{"formula": "fluorine-terminated (110) face of rutile GeO2 with 5.6 bridging and 5.6 singly coordinated F per nm²", "case": "etch step *GeF + *O + HF(g) + H2O(g) → *GeF-F + *O-H + H2O(g) (HF splitting its H-F bond over GeF and O, with H2O as the proton's relay), 1.07 nm² surface cell", "xc": "r2SCAN+rVV10", "remark": "other bonds change too; sensitive to the slab's thickness", "ΔE_ZPE for the barrier measured from the adsorbed state [eV]": -0.02, "zero-point energy correction to the transition-state energy, relative to the separated reactants [eV]": 0.14, "change in zero-point energy from the separated reactants to the separated products [eV]": 0.10}
{"formula": "chlorinated monoclinic HfO2(-111), with 2.3 terminal Cl and 6.9 bridging Cl per nm²", "case": "one impact of a neutral 25 eV Ar atom, incident along the normal, aimed at a point 0.1 Å from the highest Hf atom, on a line that passes 0.10 Å from Hf at the top and 1.27 Å from O 1.5 Å below the top, slab at 0 K, depths below the host's highest atom, negative above it", "xc": "r2SCAN molecular dynamics", "remark": "one trajectory, not a mean", "rise in potential energy 36.7 fs into the simulation [eV]": 17.47, "rise in potential energy 48.8 fs into the simulation [eV]": 5.66, "rise in potential energy 58.9 fs into the simulation [eV]": 6.82, "rise in potential energy 68.7 fs into the simulation [eV]": 6.90, "rise in potential energy 88.2 fs into the simulation [eV]": 8.38, "rise in potential energy 98 fs into the simulation [eV]": 9.90}